DFT results

a free-standing (001) film of 6 cation layers cut from antipolar orthorhombic (Pbca) Hf0.5Zr0.5O2, indexed on a 10.0 × 5.2 × 5.1 Å cell, Hf and Zr in alternate planes, bare, doped with 2 La for Hf and 1 O vacancy per 53 Å² cell, dopants in the outermost cation layer | LDA on r2SCAN+rVV10 geometries (remark: the same calculation in r2SCAN+rVV10 missed its lab check; the doped film is only metastable with the dopants in the middle) | segregation energy from the film's middle (negative if favorable) -1.201 eV per La
Ru (#194), Al-S complex formed by replacing two Ru atoms with one Al and one S, 96 atoms in the defect-free supercell | r2SCAN meta-GGA | Al-S distance (in the most stable configuration found) 3.02 Å
aqueous oxidation of the Ge-Ge bond of GeH3-GeH3 (a cluster model of germanium) by peracetic acid with HF, extra explicit H2O: 3, etchant: 1 M and preassociated, oxidation: single-step | ωB97M-V/C-PCM//B3LYP-D4 (remark: this method missed its lab check) | Gibbs energy of the reactant complex relative to the separated reactants (25 °C) 35.1 kJ/mol | Gibbs energy of the product complex relative to the separated reactants (25 °C) -330.7 kJ/mol
AlN in the wurtzite structure with 25% Mg and 25% Zr cation substitution and with doped and dopant-free cation planes alternating along c, variable-cell relaxation to zero stress, Al24Mg12Zr12N48 supercell, single-domain state | r2SCAN meta-GGA (remark: the same calculation in r2SCAN+rVV10 missed its lab check) | piezoelectric constant d33 17.4 pm/V | piezoelectric constant d31 -6.5 pm/V | piezoelectric constant d15 -5.4 pm/V | piezoelectric constant d33,f of a clamped film (along c) 9.92 pm/V
[Pt(C3H4N2)(OH)4(H2O)](aq), octahedral, singlet, ligand bound by 1 ring N, protonated at ring N; ligand, in any protonation state: pyrazole | B3LYP-D4/C-PCM with no outer waters | highest harmonic wavenumber 3775 cm-1
zinc blende GaP, P self-interstitial (P_i), Cs geometry, charge q = 0 | r2SCAN meta-GGA | bond length P-P (at the defect, 64-site cell, one k-point) 2.107 Å | net spin moment 1 μB
zinc-blende GaAs (F-43m), interstitial As, net spin 0 μB at charge +1 and 1 μB at charge 0, in a metastable form at charge +1 | HSE06 hybrid DFT (remark: such energies were too low in their lab check) | vertical emission energy if radiative (electron capture at charge +1) 0.81 eV | vertical photoionization energy (electron release from charge 0) 1.16 eV | vertical emission energy if radiative (hole capture at charge 0) 0.19 eV | vertical photoionization energy (hole release from charge +1) 0.54 eV
amorphous mixed oxide of indium, gallium and zinc in the atomic proportions 1:1:4, In atom (bonded to 7 O; to 6 O without the defect; 2.64 Å from the defect) at interstitial H (charge -1; as a hydroxyl; nearest metals Zn at 2.5 Å, In at 2.6 Å, Zn at 2.9 Å, In at 2.9 Å and Zn at 3.4 Å) | r2SCAN meta-GGA (remark: not checked against measurements; a learned potential made the glass; metals trap two of the electrons, and in HSE06 such forms are almost never as stable as charge +1; includes a lasting rearrangement of the glass; without the cell's charged background, about 0.2 eV higher per unit of positive charge; with the core hole its sign may differ) | initial-state In 1s binding-energy shift (relative to its element's mean in the defect-free film) -0.03 eV | initial-state In 1s binding-energy shift (relative to the same atom without the defect) -0.17 eV
monoclinic HfO2, W substituting for Hf paired with Sn substituting for Hf (W_Hf–Sn_Hf), charge -2, spin 1, about C1 symmetry, nucleus: Sn with 4 O at 2.16 to 2.47 Å, part of the defect, 3.25 Å from the atom with the most spin | HSE06 hybrid DFT (remark: the isotropic part lacks core polarization) | principal ¹¹⁹Sn hyperfine value (smallest in size) 8.88 MHz | principal ¹¹⁹Sn hyperfine value (middle in size) 20.3 MHz | principal ¹¹⁹Sn hyperfine value (largest in size) 21.4 MHz
cluster of 4 Zn atoms on the clean β-Si3N4(0001) surface, putative global minimum, unreacted with the surface | DFT (PBEsol) (remark: the same calculation in r2SCAN+rVV10 missed its lab check; the intact adatom is only metastable; the surface is metastable, as it has a lower form) | binding energy per atom against isolated adatoms (positive if bound) 0.24 eV | energy to detach one atom as an isolated adatom -0.59 eV
HfF4 (100) surface, ligand transfer F* + GaCl3 → Cl* + GaFCl2, which hands Cl to a top Hf atom (originally bonded to 6 F), lateral cell area of 1.52 nm² | r2SCAN+rVV10 (remark: this method missed its lab check on barriers; a higher saddle may lie on the way) | activation barrier (from the adsorbed state) 0.45 eV | transition-state energy (relative to the separated reactants) -0.92 eV | reverse barrier (from the adsorbed products) 0.08 eV | overall barrier (largest rise from any state to a later one, desorption included) 1.96 eV
borosilicate glass with four B to 15 Si (modelled as Si30B8O72), reaction B-O + H2 → B-H + H-O of one molecule with one B-O bond, at one 1.36 Å bond picked as typical, with the attacked B bonded to 3 O, and the leaving O to 1 B and 1 Si at an angle of 149° to the bond | rev-vdW-DF2 on r2SCAN+rVV10 geometries (remark: not checked against measurements; the glass is a bond-switching model) | energy of the molecule beside the bond before it reacts (relative to the free gas and the empty glass) -0.09 eV
β-Ga2O3 (#12), Ir substituting for Ga (Ir_Ga), most favourable atomic arrangement for each defect charge | HSE06 hybrid DFT (remark: the supercell may bias an open shell's anisotropy; not checked against measurements) | transition level above the valence band top at a hydrostatic volume change of -1.5% (+1/0) 2.329 eV | transition level above the valence band top at a hydrostatic volume change of +1.5% (+1/0) 2.298 eV | transition level above the valence band top at -2% biaxial strain in the (001) plane (+1/0) 2.365 eV | transition level above the valence band top at +2% biaxial strain in the (001) plane (+1/0) 2.166 eV | transition level above the valence band top at -1% strain under uniaxial stress along [100] (+1/0) 2.332 eV | transition level above the valence band top at +1% strain under uniaxial stress along [100] (+1/0) 2.294 eV
reaction TiF4* → TiF3* + F* on Al-terminated γ-TiAl(110) precovered with 3.7 CH3CH(CH2)CH3 per nm², simulation cell of 1.37 nm² in the surface plane | RPBE//rev-vdW-DF2 (remark: the surface itself rearranges; may include a further rebuilding of the surface; any barrier to entering the layer is left out) | energy of the transition state relative to the gas-phase reactant 0.92 eV
third transition state in the aqueous cleavage of the Si-O bond of Si(OH)F2-OSi(OH)3 (a cluster model of SiO2) by HO2⁻ (keeping its O-O bond), 3 further explicit waters, etchant at 1 mol/L, associative path; at this point: 3 H transfers | ωB97M-V/SMD//B3LYP-D4 | Si-O Wiberg bond order (bond to the leaving group) 0.49 | intrinsic atomic orbital charge on the central Si 1.87 e | intrinsic atomic orbital charge on the leaving O -1.00 e
ordered Mg0.25Zn0.75Se (#215), In substituting for Zn (In_Zn), ordered compound, μ_i set to the pure elements | HSE06 hybrid DFT (remark: not checked against measurements) | formation energy with Fermi level in mid gap 0.44 eV | most stable charge with Fermi level in mid gap 1 e | formation energy with Fermi level at valence band top (charge +1) -0.88 eV